DFT results

Crystal & Space group & Case & Method & Remark & Result \\
\hline
ZnHg4Cd3Te8 & Pm & neutral Te monovacancy (site 6 of 8), supercell size: 32 atoms & DFT (PBEsol) & - & calculated maximum bandgap in the neighbourhood of the Fermi energy 0.214 eV; calculated energy gap between occupied and unoccupied states 0.214 eV \\
Ga2CuTe4 & P-42m & Te-site Bi, substitution level 1/16 & HSE06 hybrid DFT & doubtful: it includes the strain energy of another functional's geometry & substitution energy E_sub 0.47 eV \\
Sn8As6SeS & Immm & - & HSE06 hybrid DFT & doubtful: it includes the strain energy of another functional's geometry & formation enthalpy -0.09 eV per atom \\
CoPt2Al4 & R-3m & (0001) surface, 6.8 Å film & LDA (VWN) & doubtful: it includes the strain energy of another functional's geometry & surface energy γ 1.60 J/m2 \\